DFT results

When PbHgF4 (space group P4/mmm, No. 123) is calculated with r²SCAN, the volumetric mass density is 8.57 g/cm³ and the atomisation energy per atom is 3.22 eV per atom.
We ran r2SCAN+rVV10 on alpha-PbO2-type CaCl2 and found that its volumetric mass density is 2.26 g/cm³, its ΔE vs. competing phases is 8 meV per atom and its atomisation energy per atom is 4.41 eV per atom. As measured, CaCl2 (Pnnm) has a cohesive energy of 290.7 kcal/mol. As measured, CaCl2 (hydrophilite, Pnnm) has a density of 2.152 g/cm³ (288 K).
When Mo2In7C (space group P-3m1, No. 164) is calculated with r²SCAN, the volumetric mass density is 7.91 g/cm³, the ΔE vs. competing phases is 88 meV per atom, the atomisation energy per atom is 3.54 eV per atom and the D(E_F) is 0.46 per eV per atom.
We ran r²SCAN on BaSr (space group Cmmm) and found that its volumetric mass density is 3.11 g/cm³ and its atomisation energy per atom is 1.91 eV per atom.
When CaTlGa (space group P63mc, No. 186) is calculated with PBE, the volumetric mass density is 6.79 g/cm³, the ΔE vs. competing phases is 52 meV per atom, the atomisation energy per atom is 2.54 eV per atom and the D(E_F) is 0.22 per eV per atom.
When Ag2ZnCl6 (space group C2, No. 5) is calculated with r2SCAN+rVV10, the volumetric mass density is 3.95 g/cm³, the ΔE vs. competing phases is 23 meV per atom, the atomisation energy per atom is 2.60 eV per atom and the D(E_F) is 0.18 per eV per atom.
When Ba2NiTiO5 (space group Pmmm) is calculated with r2SCAN+rVV10, the volumetric mass density is 6.35 g/cm³, the ΔE vs. competing phases is 66 meV per atom and the atomisation energy per atom is 5.98 eV per atom.
We ran r²SCAN on tetragonal Ni12P5 and found that its volumetric mass density is 7.79 g/cm³, its ΔE vs. competing phases is -2 meV per atom, its atomisation energy per atom is 4.77 eV per atom and its D(E_F) is 0.55 per eV per atom. Measurements on it find a density of 7.64 g/cm³ (X-ray).
We ran PBEsol on Rh2IrPt4Cu2 (space group I4mm, No. 107) and found that its volumetric mass density is 17.46 g/cm³ and its D(E_F) is 1.27 per eV per atom.
We ran r²SCAN on CsTiBO4 (space group Imm2, No. 44) and found that its volumetric mass density is 3.98 g/cm³, its ΔE vs. competing phases is 60 meV per atom and its atomisation energy per atom is 6.06 eV per atom.
We ran r²SCAN on Na5Zr2F13 (space group C2/m, No. 12) and found that its volumetric mass density is 3.42 g/cm³, its ΔE vs. competing phases is -13 meV per atom and its atomisation energy per atom is 5.00 eV per atom.
When RbKWO4 (space group Cm, No. 8) is calculated with r²SCAN, the volumetric mass density is 4.56 g/cm³, the ΔE vs. competing phases is 3 meV per atom and the atomisation energy per atom is 5.36 eV per atom.
When Sc2Te2ICl (space group P21/m, No. 11) is calculated with r2SCAN+D4, the volumetric mass density is 4.37 g/cm³.
We ran PBEsol on HfTi2O (space group Cmmm, No. 65) and found that its volumetric mass density is 8.51 g/cm³ and its D(E_F) is 0.50 per eV per atom.
When TaTc2As (space group Fm-3m, No. 225) is calculated with r²SCAN, the volumetric mass density is 12.57 g/cm³, the atomisation energy per atom is 6.08 eV per atom and the D(E_F) is 0.203 per eV per atom.
When OsTe2 (space group Pnnm, No. 58) is calculated with r²SCAN, the volumetric mass density is 10.61 g/cm³, the ΔE vs. competing phases is -146 meV per atom and the atomisation energy per atom is 4.37 eV per atom.
When RaThN2 (space group P63/mmc) is calculated with r²SCAN, the volumetric mass density is 9.86 g/cm³, the ΔE vs. competing phases is -40 meV per atom and the atomisation energy per atom is 5.53 eV per atom.
We ran r²SCAN on CsZnSb2 (space group P21/c, No. 14) and found that its volumetric mass density is 4.88 g/cm³, its ΔE vs. competing phases is 37 meV per atom and its atomisation energy per atom is 2.17 eV per atom.
When Cu2Sb (space group I4/mmm, No. 139) is calculated with r²SCAN, the volumetric mass density is 8.55 g/cm³, the ΔE vs. competing phases is 33 meV per atom, the atomisation energy per atom is 3.41 eV per atom and the D(E_F) is 0.34 per eV per atom. In experiments on Cu2Sb (cuprostibite, P4/nmm), the density is 8.42 g/cm³ (calculated from cell, natural mineral, X-ray).
We ran r²SCAN on YAlC (space group Cmcm, No. 63) and found that its volumetric mass density is 3.95 g/cm³, its ΔE vs. competing phases is 187 meV per atom, its atomisation energy per atom is 5.44 eV per atom and its D(E_F) is 0.19 per eV per atom.
When LiSc (space group Pm-3m) is calculated with r2SCAN+rVV10, the volumetric mass density is 2.03 g/cm³, the atomisation energy per atom is 2.67 eV per atom and the D(E_F) is 1.215 per eV per atom.
We ran r²SCAN on CaMoO3 (space group Pnma) and found that its volumetric mass density is 5.16 g/cm³, its ΔE vs. competing phases is 35 meV per atom, its atomisation energy per atom is 5.86 eV per atom and its D(E_F) is 0.26 per eV per atom. Experiment gives CaMoO3 (Pnma) a density of 5.171 g/cm³ (perovskite type, X-ray cell volume).
When Hg2SnCl6 (space group C2/m, No. 12) is calculated with r²SCAN, the volumetric mass density is 4.89 g/cm³, the ΔE vs. competing phases is 46 meV per atom and the atomisation energy per atom is 2.22 eV per atom.
When YSnPSe (space group R3m, No. 160) is calculated with r2SCAN+rVV10, the volumetric mass density is 5.21 g/cm³, the atomisation energy per atom is 4.69 eV per atom and the D(E_F) is 0.033 per eV per atom.